First-principles data

AsI2Pd2 (R3m) was studied in DFT (PBE), where its heat of formation equals -0.24 eV per atom.

FInO (Fddd) was studied in r²SCAN+rVV10, where its heat of formation equals -2.36 eV per atom.

BaZn2Cl6 (P2) was studied in r²SCAN+rVV10, where its heat of formation equals -1.93 eV per atom.

Within DFT (r2SCAN), LaNiSb3 (I4mm) is found to have a heat of formation of -0.49 eV per atom.